At the AK13 level, HfO8Zr3 in I-42m, #121 shows a median optical transition energy E_med of 8.553 eV.

At the HSE06 level, rutile GeO2 in P4_2/mnm, #136 shows a median optical transition energy E_med of 12.83 eV.

At the rev-vdW-DF2 level, PtS2 in P6_3mc, #186 shows a median optical transition energy E_med of 2.583 eV.

According to HSE06, Cd2NbO7Ta in Cm, #8 has a median optical transition energy E_med of 9.109 eV.